Calculated properties

formula, symmetry, functional, threshold energy for direct absorption of 1 per micrometer [eV], calculated E_onset − Eg [eV], threshold energy for direct absorption of 10 per micrometer [eV], α at 589 nm (direct transitions only) [per μm], photovoltaic efficiency limit of a 0.5 μm film from direct optical transitions [%]
YTa3O9, Pnma, r²SCAN shifted to the HSE06 gap, 4.74, 0.43, 5.12, 0.00, 0.0
double perovskite yttrium nickel manganite, -, r²SCAN+U shifted to the HSE06 gap, 3.37, 0.31, 3.43, 0.00, 1.7
BaFe(SO4)2, P-1, r²SCAN+U shifted to the HSE06 gap, 4.84, 0.63, 6.58, 0.00, 0.0
CaCoP2O7, P-1, r²SCAN+U shifted to the HSE06 gap, 5.20, 0.25, 7.53, 0.00, 0.0
Rb2GdScS4, P-3m1, r²SCAN+rVV10 shifted to the HSE06 gap, 3.53, 0.51, 3.60, 0.00, 1.4
C30H28N2O4, P-1, r²SCAN+rVV10 shifted to the HSE06 gap, 3.67, 0.14, 4.57, 0.00, 0.5
C13H10N2O3, P-1, r²SCAN+rVV10 shifted to the HSE06 gap, 2.86, 0.10, 2.92, 0.00, 5.5
RbK2BiBr6, R3, r²SCAN+rVV10 shifted to the HSE06 gap, 4.58, 0.02, 4.61, 0.00, 0.0
melilite-type La2Be2GeO7, -, r²SCAN shifted to the HSE06 gap, 6.30, 0.34, 6.83, 0.00, 0.0
CsYCr2O8, P-3m1, r²SCAN shifted to the HSE06 gap, 4.16, 0.16, 4.24, 0.00, 0.0
C14H21NO4, P-1, r²SCAN+rVV10 shifted to the HSE06 gap, 3.63, 0.05, 3.66, 0.00, 0.7
P2S7, P21/c, r²SCAN+rVV10 shifted to the HSE06 gap, 3.06, 0.10, 3.33, 0.00, 3.7
KVCl2F2, Cmmm, r²SCAN+U shifted to the HSE06 gap, 3.20, 0.04, 3.32, 0.00, 2.1
Li2ZnN2H2, Pbcn, r²SCAN shifted to the HSE06 gap, 3.23, 0.05, 4.13, 0.00, 2.5
C16H11BrN2O3, P-1, r²SCAN+rVV10 shifted to the HSE06 gap, 2.92, 0.08, 3.02, 0.00, 5.2
RbK2SeF, P4/mmm, r²SCAN+rVV10 shifted to the HSE06 gap, 3.18, 0.05, 4.13, 0.00, 2.8